Relaxed structures from a DFT study of the aqueous cleavage of the Si-N bond of SiF2-NH in the ring SiF2NH(SiH2NH)3 (a cluster model of silicon nitride) by HF; 3 further explicit waters

They can include metastable forms and fragments. Learned potentials proposed many of the starting structures.

The reactants' complex (3 F, 17 H, 4 N, 3 O and 4 Si atoms, singlet), relaxed in B3LYP-D4 in a continuum of water:
31
pbc="F F F"
F 1.861 -1.626 -1.558
Si 0.849 -2.164 -0.412
F 1.481 -3.606 -0.061
N -0.706 -2.46 -0.999
Si -1.928 -1.374 -1.625
N -1.934 0.121 -0.779
Si -2.529 0.451 0.801
N -1.206 0.493 1.947
Si -0.122 -0.85 2.208
N 0.947 -1.066 0.861
F -0.093 2.47 -1.501
O 0.5 2.522 0.804
O 2.856 1.268 0.503
O 2.28 1.197 -2.175
H -0.894 -3.445 -1.207
H -1.682 -1.071 -3.055
H -3.217 -2.086 -1.47
H -1.366 0.863 -1.201
H -3.196 1.77 0.886
H -3.49 -0.638 1.109
H -1.428 1.005 2.807
H 0.649 -0.543 3.431
H -0.864 -2.125 2.349
H 1.722 -0.391 0.808
H 0.16 2.518 -0.468
H -0.078 1.851 1.25
H 1.415 2.126 0.813
H 3.712 1.656 0.738
H 2.811 1.267 -0.487
H 2.088 0.247 -2.245
H 1.403 1.621 -2.071

The products' complex (3 F, 17 H, 4 N, 3 O and 4 Si atoms, singlet), relaxed in B3LYP-D4 in a continuum of water:
31
pbc="F F F"
F -0.606 -0.599 -0.664
Si -0.581 -0.293 -2.38
F -0.612 0.048 -4.055
N 0.941 -1.09 -2.485
Si 1.694 -2.112 -1.314
N 2.319 -1.356 0.112
Si 1.586 -1.207 1.655
N 1.258 0.463 2.03
Si 1.198 1.85 1.053
N -0.527 2.264 0.578
F -1.965 -1.175 -2.519
O -0.833 1.326 -2.008
O -2.597 -1.269 1.022
O -2.347 1.092 2.383
H 1.375 -1.089 -3.407
H 0.758 -3.157 -0.837
H 2.832 -2.743 -2.03
H 3.223 -0.891 0
H 0.364 -2.039 1.651
H 2.471 -1.686 2.75
H 1.126 0.646 3.029
H 1.636 3.045 1.8
H 1.896 1.675 -0.228
H -1.233 1.863 1.246
H -1.909 -1.089 0.345
H -3.204 1.542 2.422
H -0.879 1.92 -2.77
H -0.687 3.279 0.551
H -3.424 -1.351 0.524
H -0.746 1.902 -0.383
H -2.528 0.23 1.93

An intermediate (3 F, 17 H, 4 N, 3 O and 4 Si atoms, singlet), relaxed in B3LYP-D4 in a continuum of water:
31
pbc="F F F"
F -1.106 -0.507 3.36
Si -1.262 0.149 1.87
F -2.277 1.354 2.498
N -2.42 -0.334 0.704
Si -2.385 -1.618 -0.458
N -1.314 -1.252 -1.763
Si -0.891 0.314 -2.343
N 0.219 1.213 -1.353
Si -0.11 2.315 -0.108
N -0.019 1.475 1.527
F -0.123 -0.988 1.276
O 2.914 -0.099 -1.056
O 1.573 -2.383 -0.402
O 2.743 0.806 1.531
H -3.312 0.155 0.767
H -1.969 -2.923 0.106
H -3.795 -1.733 -0.915
H -0.751 -2.028 -2.114
H -0.266 0.136 -3.673
H -2.116 1.144 -2.414
H 1.195 0.888 -1.401
H 0.91 3.374 0.013
H -1.481 2.842 -0.204
H -0.109 2.202 2.251
H 2.521 -0.995 -0.904
H 3.764 -0.251 -1.495
H 2.98 0.066 2.11
H 2.082 -2.971 0.177
H 0.931 -1.943 0.19
H 0.964 1.115 1.611
H 2.907 0.476 0.614

An intermediate (3 F, 17 H, 4 N, 3 O and 4 Si atoms, singlet), relaxed in B3LYP-D4 in a continuum of water:
31
pbc="F F F"
F -1.387 -2.354 0.545
Si -1.471 -0.872 -0.322
F -1.962 -1.679 -1.719
N 0.374 -1.187 -0.86
Si 0.945 -0.177 -2.249
N 1.377 1.403 -1.765
Si 0.461 2.746 -1.162
N 0.011 2.668 0.511
Si -1.199 1.806 1.353
N -0.903 0.018 1.32
F -3.066 -0.643 0.175
O -1.334 0.684 -1.092
O 0.606 -3.306 2.179
O 1.908 -0.95 1.669
H 1.032 -1.08 -0.066
H -0.06 -0.283 -3.318
H 2.197 -0.836 -2.696
H 2.384 1.572 -1.781
H 1.407 3.891 -1.23
H -0.698 3.045 -2.025
H 0.639 3.191 1.124
H -1.061 2.178 2.783
H -2.588 2.037 0.929
H -1.408 -0.432 2.093
H 0.972 -4.122 1.806
H 1.618 -1.861 1.916
H -2.065 0.932 -1.674
H 0.442 -2.181 -1.108
H -0.131 -3.06 1.581
H 0.092 -0.154 1.533
H 2.868 -0.993 1.55

An intermediate (3 F, 17 H, 4 N, 3 O and 4 Si atoms, singlet), relaxed in B3LYP-D4 in a continuum of water:
31
pbc="F F F"
F -0.998 1.824 -1.658
Si -0.328 1.438 -0.143
F -0.827 2.92 0.497
N 0.34 0.864 1.418
Si 1.729 -0.084 1.717
N 1.332 -1.676 1.1
Si -0.017 -2.556 1.773
N -1.537 -2.023 1.141
Si -2.413 -0.596 1.487
N -2.13 0.705 0.265
F 1.168 2.074 -0.701
O 0.065 -0.22 -0.92
O 2.166 2.103 -3.206
O 1.01 -0.354 -3.328
H 0.306 -0.395 -3.995
H 2.982 0.309 1.022
H 1.978 -0.077 3.182
H 2.11 -2.247 0.759
H -0.059 -2.326 3.237
H 0.156 -3.987 1.447
H -1.893 -2.567 0.352
H -3.865 -0.867 1.381
H -2.069 -0.058 2.812
H -2.702 1.52 0.523
H -2.525 0.404 -0.634
H 1.435 0.535 -3.444
H 0.541 -0.891 -0.358
H 0.078 1.469 2.195
H 1.758 2.8 -3.743
H 1.793 2.22 -2.305
H 0.418 -0.263 -1.873

An intermediate (3 F, 17 H, 4 N, 3 O and 4 Si atoms, singlet), relaxed in B3LYP-D4 in a continuum of water:
31
pbc="F F F"
F 1.649 -1.044 -2.369
Si 1.506 -1.151 -0.66
F 2.851 -2.09 -0.596
N 1.718 0.56 -0.458
Si 1.787 1.372 1.032
N 0.168 1.353 1.912
Si -0.592 -0.116 2.734
N -1.43 -1.109 1.639
Si -0.932 -2.446 0.641
N -0.034 -1.94 -0.75
F 1.394 -1.246 1.099
O 0.194 0.845 -3.749
O -1.743 2.261 0.136
O -1.707 0.36 -1.777
H 1.776 1.136 -1.296
H 2.747 0.871 2.029
H 1.994 2.814 0.782
H 0.228 2.086 2.637
H -1.563 0.538 3.635
H 0.486 -0.777 3.482
H -2.4 -0.823 1.488
H -2.18 -3.071 0.139
H -0.2 -3.422 1.479
H -0.312 -2.323 -1.653
H -0.037 0.54 -4.639
H -1.504 3.11 -0.265
H -0.559 1.734 1.234
H 0.776 0.148 -3.382
H -1.731 1.602 -0.61
H -1.13 0.609 -2.536
H -1.22 -0.38 -1.358

An intermediate (3 F, 17 H, 4 N, 3 O and 4 Si atoms, singlet), relaxed in B3LYP-D4 in a continuum of water:
31
pbc="F F F"
F -0.463 0.081 2.347
Si -0.816 0.789 0.813
F -1.212 1.543 -0.644
N 0.886 1.747 0.95
Si 1.783 2.452 -0.464
N 2.681 1.26 -1.29
Si 2.285 0.353 -2.719
N 0.615 -0.033 -2.773
Si -0.315 -1.027 -1.69
N -0.174 -0.619 -0.038
F -1.541 2.087 1.645
O -2.57 0.02 0.872
O -2.758 -2.547 1.243
O -0.602 -2.583 2.91
H 0.734 2.496 1.637
H 2.695 3.438 0.157
H 0.8 3.105 -1.34
H 3.601 1.056 -0.892
H 2.584 1.108 -3.962
H 3.152 -0.851 -2.661
H 0.083 0.416 -3.519
H -1.702 -0.959 -2.22
H 0.156 -2.438 -1.783
H -1.992 -2.703 1.853
H -2.641 -0.987 0.987
H -2.55 -3.043 0.437
H -3.175 0.436 1.508
H 1.527 1.099 1.425
H -0.802 -2.73 3.847
H 0.22 -1.352 0.547
H -0.487 -1.614 2.818

An intermediate (3 F, 17 H, 4 N, 3 O and 4 Si atoms, singlet), relaxed in B3LYP-D4 in a continuum of water:
31
pbc="F F F"
F 1.066 1.558 -3.052
Si 1.025 1.513 -1.336
F 2.707 1.806 -1.326
N 0.907 1.388 0.493
Si 1.799 0.153 1.251
N 0.83 -1.408 1.359
Si 0.206 -2.35 -0.089
N -1.153 -1.613 -0.813
Si -1.321 -0.479 -2.094
N -0.924 1.196 -1.586
F 0.668 3.178 -1.282
O 1.205 -0.253 -1.328
O -1.759 1.33 1.356
O -1.565 -0.983 2.759
H -0.79 1.356 1.115
H 1.977 0.488 2.685
H 3.095 -0.281 0.699
H 1.395 -2.068 1.917
H 1.347 -2.741 -0.925
H -0.314 -3.554 0.602
H -2.042 -1.992 -0.479
H -2.772 -0.468 -2.405
H -0.575 -0.783 -3.324
H -1.45 1.434 -0.734
H -1.748 -0.098 2.352
H -1.931 2.166 1.815
H -1.244 1.864 -2.295
H 1.01 2.289 0.964
H 1.838 -0.596 -1.972
H -0.019 -1.239 1.965
H -1.471 -0.815 3.708
